Simulation summary

crystal	case	method	remark	result
hydrogenated amorphous silicon carbon nitride (SiCN:H) with 39 at.% H (model composition Si₃₆N₂₂C₂₈H₅₄)	one Xe atom, at one cell's lowest site, centred 2.11 Å from the nearest atom of the undisturbed glass, closest contact Xe to H 2.76 Å, at rest	r2SCAN+rVV10	the glass is a bond-switching model	maximum guest harmonic frequency in the frozen-host approximation 100 cm^-1; harmonic wavenumber ν̃ of the 2nd highest guest mode in a rigid glass matrix 60 cm^-1; harmonic vibrational frequency of the guest's 3rd highest mode with the glass atoms frozen 40 cm^-1
hydrogenated amorphous silicon carbide (SiC:H) with 42% H (modelled as Si40C44H60)	one NO molecule, at one cell's lowest site, centred 2.46 Å from the nearest atom of the undisturbed glass, closest contact O to H 2.46 Å, at rest	r2SCAN+rVV10	the glass is a bond-switching model; the search can miss sites where the gas takes an electron or reacts	maximum guest harmonic frequency in the frozen-host approximation 1940 cm^-1; harmonic wavenumber ν̃ of the 2nd highest guest mode in a rigid glass matrix 160 cm^-1; harmonic vibrational frequency of the guest's 3rd highest mode with the glass atoms frozen 130 cm^-1; 4th highest guest harmonic frequency in the frozen-host approximation 120 cm^-1; 5th highest guest harmonic frequency in the frozen-host approximation 60 cm^-1; 6th highest guest harmonic frequency in the frozen-host approximation 40 cm^-1
Nb₂O₅ in non-crystalline form	one Ar atom, at one cell's bottleneck, in a ring of 5 Nb and 5 O atoms, centred 1.91 Å from the nearest atom of the undisturbed glass, closest contact Ar to O 2.48 Å, at the transition state	r2SCAN+rVV10	a learned potential made the glass; bonds of the glass change	maximum guest harmonic frequency in the frozen-host approximation 310 cm^-1; harmonic wavenumber ν̃ of the 2nd highest guest mode in a rigid glass matrix 240 cm^-1
Ta₂O₅ in non-crystalline form	one H2O molecule, at one cell's lowest site, centred 2.19 Å from the nearest atom of the undisturbed glass, closest contact H to O 2.04 Å, at rest	r2SCAN+rVV10	a learned potential made the glass; for the intact gas, which may also react with the glass	7th highest guest harmonic frequency in the frozen-host approximation 350 cm^-1; 8th highest guest harmonic frequency in the frozen-host approximation 260 cm^-1; 9th highest guest harmonic frequency in the frozen-host approximation 240 cm^-1
Si₂₇C₁₈O₄₅H₅₄ model of porous organosilicate glass (SiCOH) with two methyls for every three silicon atoms	one NH3 molecule, at one cell's bottleneck, centred 2.65 Å from the nearest atom of the undisturbed glass, closest contact N to H 2.60 Å, at the transition state	r2SCAN+rVV10	the glass is a bond-switching model	7th highest guest harmonic frequency in the frozen-host approximation 200 cm^-1; 8th highest guest harmonic frequency in the frozen-host approximation 120 cm^-1; 9th highest guest harmonic frequency in the frozen-host approximation 100 cm^-1; 10th highest guest harmonic frequency in the frozen-host approximation 80 cm^-1
amorphous hydrogenated carbon (a-C:H) containing 36 at.% hydrogen (C₉₆H₅₄ model)	one HCl molecule, at one cell's bottleneck, in a ring of 24 C atoms, centred 1.65 Å from the nearest atom of the undisturbed glass, closest contact H to C 1.62 Å, at the transition state	r2SCAN+rVV10	the glass is a bond-switching model; for the intact gas, which may also react with the glass; a lower path may be missing	maximum guest harmonic frequency in the frozen-host approximation 2330 cm^-1; harmonic wavenumber ν̃ of the 2nd highest guest mode in a rigid glass matrix 680 cm^-1; harmonic vibrational frequency of the guest's 3rd highest mode with the glass atoms frozen 500 cm^-1; 4th highest guest harmonic frequency in the frozen-host approximation 320 cm^-1; 5th highest guest harmonic frequency in the frozen-host approximation 130 cm^-1
amorphous silicon oxycarbide with 9% C and no H (modelled as Si42C10O64)	one triplet O2 molecule, at one cell's bottleneck, in a ring of 10 Si, 1 C and 9 O atoms, centred 2.35 Å from the nearest atom of the undisturbed glass, closest contact O to O 2.49 Å, at the transition state	r2SCAN+rVV10	the glass is a bond-switching model; the search can miss sites where the gas takes an electron or reacts	maximum guest harmonic frequency in the frozen-host approximation 1620 cm^-1; harmonic wavenumber ν̃ of the 2nd highest guest mode in a rigid glass matrix 280 cm^-1; harmonic vibrational frequency of the guest's 3rd highest mode with the glass atoms frozen 220 cm^-1; 4th highest guest harmonic frequency in the frozen-host approximation 130 cm^-1; 5th highest guest harmonic frequency in the frozen-host approximation 100 cm^-1
hydrogenated amorphous silicon carbon nitride (SiCN:H) with 21 at.% H (model composition Si₄₆N₃₂C₂₆H₂₈)	one CH4 molecule, at one cell's lowest site, centred 1.74 Å from the nearest atom of the undisturbed glass, closest contact H to H 2.13 Å, at rest	r2SCAN+rVV10	the glass is a bond-switching model; bonds of the glass change; for the intact gas, which may also react with the glass; counted from a lower form of the glass	7th highest guest harmonic frequency in the frozen-host approximation 1320 cm^-1; 8th highest guest harmonic frequency in the frozen-host approximation 1300 cm^-1; 9th highest guest harmonic frequency in the frozen-host approximation 1290 cm^-1; 10th highest guest harmonic frequency in the frozen-host approximation 260 cm^-1; 11th highest guest harmonic frequency in the frozen-host approximation 230 cm^-1; 12th highest guest harmonic frequency in the frozen-host approximation 170 cm^-1
ordinary-density a-SiO₂ constructed with a bond-switching algorithm	one NH3 molecule, at one cell's lowest site, centred 2.28 Å from the nearest atom of the undisturbed glass, closest contact N to Si 2.03 Å, at rest	r2SCAN+rVV10	the glass is a bond-switching model	maximum guest harmonic frequency in the frozen-host approximation 3520 cm^-1; harmonic wavenumber ν̃ of the 2nd highest guest mode in a rigid glass matrix 3520 cm^-1; harmonic vibrational frequency of the guest's 3rd highest mode with the glass atoms frozen 3410 cm^-1; 4th highest guest harmonic frequency in the frozen-host approximation 1630 cm^-1; 5th highest guest harmonic frequency in the frozen-host approximation 1630 cm^-1; 6th highest guest harmonic frequency in the frozen-host approximation 1280 cm^-1
fluorosilicate glass (SiOF) with 7% F (modelled as Si36F8O68)	one Xe atom, at one cell's bottleneck, in a ring of 11 Si and 11 O atoms, centred 2.09 Å from the nearest atom of the undisturbed glass, closest contact Xe to O 2.99 Å, at the transition state	r2SCAN+rVV10	the glass is a bond-switching model	maximum guest harmonic frequency in the frozen-host approximation 130 cm^-1; harmonic wavenumber ν̃ of the 2nd highest guest mode in a rigid glass matrix 80 cm^-1
amorphous SiOCN with 11 at.% H (Si₄₀O₄₀N₁₈C₁₀H₁₄ model)	one Xe atom, at one cell's bottleneck, in a ring of 9 Si, 6 N and 3 O atoms, centred 1.75 Å from the nearest atom of the undisturbed glass, closest contact Xe to H 2.48 Å, at the transition state	r2SCAN+rVV10	the glass is a bond-switching model	maximum guest harmonic frequency in the frozen-host approximation 160 cm^-1; harmonic wavenumber ν̃ of the 2nd highest guest mode in a rigid glass matrix 110 cm^-1
phosphosilicate glass with one P to eight Si (modelled as Si32P4O74)	one H2O molecule, at one cell's lowest site, centred 1.96 Å from the nearest atom of the undisturbed glass, closest contact H to O 1.63 Å, at rest	r2SCAN+rVV10	the glass is a bond-switching model	7th highest guest harmonic frequency in the frozen-host approximation 370 cm^-1; 8th highest guest harmonic frequency in the frozen-host approximation 320 cm^-1; 9th highest guest harmonic frequency in the frozen-host approximation 220 cm^-1
amorphous SiO₂ containing one OH for every six silicon atoms (simulated as Si₃₆O₇₅H₆)	one CH4 molecule, at one cell's lowest site, centred 3.13 Å from the nearest atom of the undisturbed glass, closest contact H to O 2.43 Å, at rest	r2SCAN+rVV10	the glass is a bond-switching model	13th highest guest harmonic frequency in the frozen-host approximation 170 cm^-1; 14th highest guest harmonic frequency in the frozen-host approximation 150 cm^-1; 15th highest guest harmonic frequency in the frozen-host approximation 80 cm^-1
amorphous Si2N2O	one H2O molecule, at one cell's lowest site, centred 2.37 Å from the nearest atom of the undisturbed glass, closest contact H to O 1.72 Å, at rest	r2SCAN+rVV10	a learned potential made the glass; for the intact gas, which may also react with the glass	7th highest guest harmonic frequency in the frozen-host approximation 330 cm^-1; 8th highest guest harmonic frequency in the frozen-host approximation 240 cm^-1; 9th highest guest harmonic frequency in the frozen-host approximation 210 cm^-1
amorphous SiN:H containing 20 at.% hydrogen (modeled as Si₄₄N₆₂H₂₆)	one H2O molecule, at one cell's bottleneck, centred 0.62 Å from the nearest atom of the undisturbed glass, closest contact H to H 1.40 Å, at the transition state	r2SCAN+rVV10	the glass is a bond-switching model; for the intact gas, which may also react with the glass	maximum guest harmonic frequency in the frozen-host approximation 3510 cm^-1; harmonic wavenumber ν̃ of the 2nd highest guest mode in a rigid glass matrix 3400 cm^-1; harmonic vibrational frequency of the guest's 3rd highest mode with the glass atoms frozen 1560 cm^-1; 4th highest guest harmonic frequency in the frozen-host approximation 750 cm^-1; 5th highest guest harmonic frequency in the frozen-host approximation 700 cm^-1; 6th highest guest harmonic frequency in the frozen-host approximation 350 cm^-1
carbon-doped oxide (SiCOH) with one CH3 per Si (amorphous Si₂₂C₂₂O₃₃H₆₆ model)	one HF molecule, at one cell's lowest site, centred 2.32 Å from the nearest atom of the undisturbed glass, closest contacts H to O 1.62 Å and F to H 2.47 Å, at rest	r2SCAN+rVV10	the glass is a bond-switching model	maximum guest harmonic frequency in the frozen-host approximation 3360 cm^-1; harmonic wavenumber ν̃ of the 2nd highest guest mode in a rigid glass matrix 860 cm^-1; harmonic vibrational frequency of the guest's 3rd highest mode with the glass atoms frozen 730 cm^-1; 4th highest guest harmonic frequency in the frozen-host approximation 190 cm^-1; 5th highest guest harmonic frequency in the frozen-host approximation 90 cm^-1; 6th highest guest harmonic frequency in the frozen-host approximation 70 cm^-1